formula & space group & case & functional & remark & work function Φ [eV] \\
\hline
Sc3ZnN & R-3c & (10-10) surface, 5.3 Å film & optB88-vdW & - & 2.38 \\
C2InSSc4 & P-6m2 & (11-20) surface plane, thickness t = 8.4 Å & vdW-DF3-opt1 & - & 3.50 \\
YCu2Zn & Pnma & (100) surface, 3.4 Å film & DFT (PBEsol) & - & 3.75 \\
Ni2RhRu & I-4m2 & (100) surface plane, thickness t = 5.4 Å & HSE06 hybrid DFT & - & 4.91 \\
Ge2NbSi2W & C2/m & (100) surface plane, thickness t = 16.3 Å & optB88-vdW & - & 4.39 \\
La2RhSe & R-3m & (11-20) surface, 6.2 Å film & r2SCAN+SOC & - & 3.01 \\
Al5Co & P-3m1 & (10-10) surface plane, thickness t = 4.9 Å & HSE06 hybrid DFT & doubtful & 4.01 \\
AgPdSr2 & - & thin (110)-oriented layer, approximately 13 Å thick & r2SCAN meta-GGA & - & 2.47 \\
C4Hf5N & Immm & (010) surface plane, thickness t = 4.6 Å & HSE06 hybrid DFT & - & 2.65 \\
Ge2Ni6Si & P-62m & (10-10) surface plane, thickness t = 16.7 Å & DFT-LDA & - & 4.93 \\
Cu2NiTi & P21/m & (010) surface plane, thickness t = 5.6 Å & DFT (PBEsol) & - & 4.15 \\
MgGa2Al2 & I4/mmm & (100) surface, 8.2 Å film & DFT (PBEsol) & - & 4.37 \\
Ti2WRh & - & (110) film, about 9 Å thick, with Hf for the outermost Ti & DFT (PBEsol) & - & 4.38 \\
Ir3Sn4 & - & thin (10-11)-oriented layer, approx. thickness 7 Å, Pb instead of the outermost Sn & DFT (PBEsol) & - & 4.02 \\
Cu2NiPd & R-3m & (11-20) surface plane, thickness t = 3.9 Å & AM05 & - & 4.31 \\
SrZn2Al2 & - & (100) film, about 8 Å thick (on the ordered crystal's own axes), with In for the outermost Al & DFT-LDA & - & 4.07 \\
C2Hf2N3Zr3 & I4/mmm & (110) surface plane, thickness t = 4.6 Å & HSE12s & - & 2.37 \\
Ga4PdSc5 & P4/mmm & (110) surface plane, thickness t = 7.0 Å & HSE06 hybrid DFT & - & 3.93 \\
AlMoRu & I4mm & (110) surface plane, thickness t = 10.4 Å & r2SCAN+SOC & - & 4.65 \\
AlBTa & Cmcm & (001) surface plane, thickness t = 6.2 Å & v2-sregTM & - & 4.29 \\
FeTi2 & I4/mmm & (001) surface plane, thickness t = 9.4 Å & r2SCAN meta-GGA & doubtful & 3.73 \\
Sc7Rh2Se2 & - & (010) film, about 14 Å thick (on the ordered crystal's own axes) & vdW-DF2 & - & 4.13 \\
CoFe6 & R-3m & (0001) surface plane, thickness t = 5.7 Å & BEEF-vdW & - & 4.24 \\
AlO6Ta2 & P42/mnm & (001) surface plane, thickness t = 8.9 Å & optB88-vdW & - & 4.72 \\
Fe3Si4 & C2/m & (010) surface, 9.0 Å film & r2SCAN meta-GGA & - & 4.62 \\
AuPd3Sn & - & thin (001)-oriented layer, ~9 Å thick, indexed on the ordered crystal's axes, outermost Sn replaced by In & DFT (PBEsol) & - & 4.97 \\
Pt2SiY & Pnma & (100) surface plane, thickness t = 7.3 Å & DFT (PBEsol) & - & 4.91 \\
CrTiV4 & C2/m & (010) surface plane, thickness t = 6.2 Å & HSE06 hybrid DFT & - & 4.84 \\
Co3Ni2Ru2 & Cm & (010) surface plane, thickness t = 7.1 Å & r2SCAN meta-GGA & doubtful & 4.60 \\
Ag2GaInSr & Imm2 & (010) surface plane, thickness t = 8.9 Å & HSE06 hybrid DFT & - & 3.44 \\
MgY2Rh3 & P-3m1 & (10-10) surface, 12.1 Å film & DFT (PBEsol) & - & 3.60 \\
KAu3Sn3 & Pmmn & (010) surface, 11.5 Å film & optB86b-vdW & - & 4.20 \\